DFT results

amorphous In-Ga-Zn oxide (In:Ga:Zn = 1:3:6), O atom (bonded to 4 Zn at 1.92 to 2.01 Å), defect-free, quenched sample 5 by LAK on r²SCAN geometries (remark: such values missed their lab check; a learned potential made the glass) -> quadrupole coupling C_Q of ¹⁷O 1.12 MHz
amorphous Ga-Zn oxide (Ga:Zn = 5:1), O atom (bonded to 3 Ga; 3.20 Å from the defect) at an O vacancy with one H 2.4 Å away (charge -1; as H on metal; the missing O was bonded to 2 Ga and 1 Zn; the metals nearest to the vacant site are Ga at 1.5 Å, Zn at 1.7 Å, Ga at 2.1 Å, Ga at 2.6 Å and Ga at 2.9 Å) by r2SCAN (remark: such values missed their lab check; a learned potential made the glass; metals trap two of the electrons; the sign means little, as η is near 1) -> quadrupole coupling C_Q of ¹⁷O 4.50 MHz, field-gradient asymmetry η 0.98
amorphous ternary oxide containing indium and gallium in a mole ratio of 2 to 1, O atom (bonded to 3 In and 1 Ga; to 2 In and 1 Ga without the defect; 3.39 Å from the defect) at interstitial H (charge -1; as a hydroxyl; nearest metals Ga at 2.4 Å, In at 2.5 Å, In at 2.7 Å, In at 2.9 Å and In at 3.0 Å) by LAK on r²SCAN geometries (remark: such values missed their lab check; a learned potential made the glass; the structure isn't a minimum in HSE06; it may ionize in a larger cell; metals trap two of the electrons, and in HSE06 such forms are almost never as stable as charge +1) -> quadrupole coupling C_Q of ¹⁷O -4.10 MHz
amorphous InGaZnO_x (In/Ga/Zn molar ratio 2/1/2), O atom (bonded to 2 In and 2 Ga; 3.41 Å from the defect) at interstitial H (charge +1; as a hydroxyl; nearest metals Zn at 2.5 Å, Zn at 2.5 Å, Ga at 2.5 Å, In at 2.7 Å and In at 3.2 Å) by LAK on r²SCAN geometries (remark: such values missed their lab check; a learned potential made the glass) -> quadrupole coupling C_Q of ¹⁷O 1.74 MHz
amorphous InGaZnO_x (In/Ga/Zn molar ratio 2/3/1), O atom (bonded to 1 In, 1 Ga and 1 Zn; 3.21 Å from the defect) at interstitial H (charge +1; as a hydroxyl; nearest metals Ga at 2.6 Å, In at 2.7 Å, In at 2.7 Å, Zn at 3.2 Å and Ga at 3.2 Å) by HSE06 on r²SCAN geometries (remark: such values missed their lab check; a learned potential made the glass; includes a lasting rearrangement of the glass; the sign means little, as η is near 1) -> quadrupole coupling C_Q of ¹⁷O -2.39 MHz
amorphous ternary oxide containing indium and zinc in a mole ratio of 1 to 2, O atom (bonded to 4 Zn; 3.76 Å from the defect) at interstitial H (charge -1; as a hydroxyl; nearest metals Zn at 2.2 Å, Zn at 2.2 Å, Zn at 2.6 Å, In at 2.7 Å and In at 2.9 Å) by r2SCAN (remark: such values missed their lab check; a learned potential made the glass; it may ionize in a larger cell; metals trap two of the electrons, and in HSE06 such forms are almost never as stable as charge +1) -> quadrupole coupling C_Q of ¹⁷O 1.00 MHz, field-gradient asymmetry η 0.18
amorphous In-Zn oxide (In:Zn = 2:1), O atom (bonded to 2 In and 2 Zn; 3.71 Å from the defect) at an O vacancy with one H 3.3 Å away (charge -1; as H on metal; the missing O was bonded to 3 In and 1 Zn; the metals nearest to the vacant site are In at 1.8 Å, In at 1.9 Å, In at 2.0 Å, In at 3.4 Å and In at 3.5 Å) by r2SCAN (remark: such values missed their lab check; a learned potential made the glass; metals trap two of the electrons, and in HSE06 such forms are almost never as stable as charge +1) -> quadrupole coupling C_Q of ¹⁷O 3.39 MHz, field-gradient asymmetry η 0.20
amorphous InGaZnO_x (In/Ga/Zn molar ratio 3/2/1), O atom (bonded to 1 In, 2 Ga and 1 Zn at 1.89 to 2.14 Å), melt-quench model no. 5, without defects by LAK on r²SCAN geometries (remark: such values missed their lab check; a learned potential made the glass) -> quadrupole coupling C_Q of ¹⁷O 2.71 MHz
amorphous Ga-Zn oxide (Ga:Zn = 2:1), O atom (neighbours Ga at 1.82 Å (which has 4 O), Ga at 1.88 Å (5 O), Zn at 1.97 Å (5 O); 2.64 Å from the defect) at an O vacancy holding one H (charge -1; as H on metal; the missing O was bonded to 2 Ga and 1 Zn; nearest metals Ga at 1.7 Å, Zn at 2.0 Å, Ga at 2.5 Å, Zn at 3.0 Å and Ga at 3.1 Å) by HSE06 on r²SCAN geometries (remark: such values missed their lab check; a learned potential made the glass; metals trap two of the electrons) -> quadrupole coupling C_Q of ¹⁷O 5.75 MHz, field-gradient asymmetry η 0.33
amorphous InGaZnO_x (In/Ga/Zn molar ratio 1/1/2), O atom (bonded to 3 In and 1 Zn; 3.66 Å from the defect) at an O vacancy holding two H (charge +2; as one H on metal and a hydroxyl; the missing O was bonded to 1 Ga and 2 Zn; nearest metals Ga at 1.9 Å, Zn at 2.0 Å, Zn at 2.5 Å, Ga at 3.3 Å and Zn at 3.4 Å) by HSE06 on r²SCAN geometries (remark: such values missed their lab check; a learned potential made the glass) -> quadrupole coupling C_Q of ¹⁷O -2.16 MHz
amorphous InGaZnO_x (In/Ga/Zn molar ratio 1/2/1), O atom (bonded to 1 Ga and 3 Zn; 3.98 Å from the defect) at interstitial H (charge +1; as a hydroxyl; nearest metals Zn at 2.2 Å, Zn at 2.6 Å, Ga at 2.7 Å, Ga at 2.8 Å and In at 2.9 Å) by LAK on r²SCAN geometries (remark: such values missed their lab check; a learned potential made the glass) -> quadrupole coupling C_Q of ¹⁷O -3.02 MHz
amorphous InGaZnO_x (In/Ga/Zn molar ratio 3/1/2), O atom (bonded to 1 In and 3 Zn; 3.94 Å from the defect) at an O vacancy (charge +2; the missing O was bonded to 2 In, 1 Ga and 1 Zn; nearest metals In at 2.0 Å, Ga at 2.1 Å, In at 2.6 Å, Zn at 2.8 Å and Zn at 3.2 Å) by r2SCAN (remark: such values missed their lab check; a learned potential made the glass; includes a lasting rearrangement of the glass; the sign means little, as η is near 1) -> quadrupole coupling C_Q of ¹⁷O 2.75 MHz, field-gradient asymmetry η 0.94